Calculated properties

bare MgO(100), surface Mg atom (bonded to 5 O, and to O of the adsorbate; level with the adsorbate-free surface's top heavy atom; one of 2 alike) beside intact adsorbed H2O2, coverage 0.71 per nm²
functional: r2SCAN on r2SCAN+rVV10 geometries
Bader charge of Mg (ground state): 1.68 e
Bader charge of Mg (with the core hole, counting its charge): 2.27 e